Calculated properties

Compound  System  Method  Remark  Initial-state O 1s binding-energy shift (relative to its element's mean in the defect-free film) [eV]  Initial-state O 1s binding-energy shift (relative to the same atom without the defect) [eV]
InGaZnO4 in a low-density amorphous state at 5.24 g/cm³  O atom (bonded to 1 In and 2 Ga; 3.10 Å from the defect) at an O vacancy (charge 0; the missing O was bonded to 2 Ga and 1 Zn; nearest metals Ga at 1.5 Å, Ga at 1.6 Å, Zn at 1.9 Å, Zn at 3.1 Å and Ga at 3.7 Å)  r2SCAN meta-GGA  not checked against measurements; a learned potential made the glass; with the core hole its sign may differ  0.60  -0.11